Calculated properties

- t-HfO₂, (100)-oriented surface, 5.4 Å thick layer: PBE VBM depth below vacuum 4.81 eV
- As1 Ga2 In1 P2 [Imm2, #44], (100)-oriented surface, 4.0 Å thick layer: HSE06@PBE VBM depth below vacuum 5.81 eV
- α-quartz SiO2 [P3121], (0001) surface, 11.0 Å film: PBE VBM depth below vacuum 8.36 eV [measured: SiO2 (amorphous): ionisation energy 9.4 eV]
- CuPt-ordered InGaP₂ [R3m, #160], (112̄0)-oriented surface, 8.1 Å thick layer: PBE VBM depth below vacuum 5.31 eV
- Al1 O3 Y1 [R3̄c, #167], (112̄0)-oriented surface, 5.3 Å thick layer: HSE06@PBE VBM depth below vacuum 7.52 eV
- In2SeS [P-3m1], sheet, 1 layer: PBE+D3 (remark: doubtful) VBM depth below vacuum 6.31 eV
- Si2 Sn1 [P3m1, #156], (112̄0)-oriented surface, slab thickness 8.3 Å, H-passivated: PBE VBM depth below vacuum 4.67 eV
- Au2 O3 [Fdd2, #43], (010)-oriented surface, 9.6 Å thick layer: HSE06@PBE VBM depth below vacuum 7.48 eV
- zincblende BeS, (110)-oriented surface, 20.7 Å thick layer: HSE06@PBE VBM depth below vacuum 7.06 eV
- B1 N1 [P6̄m2, #187], two-dimensional crystal, number of layers: 2: optB88-vdW (remark: doubtful) VBM depth below vacuum 6.05 eV
- SnGe4Si [P3m1], (11-20) surface, 8.3 Å film, hydrogen-capped: r2SCAN+D3(BJ)-ATM VBM depth below vacuum 4.60 eV
- rutile GeO₂ [P4₂/mnm, #136], (100)-oriented surface, 8.8 Å thick layer: LDA VBM depth below vacuum 8.73 eV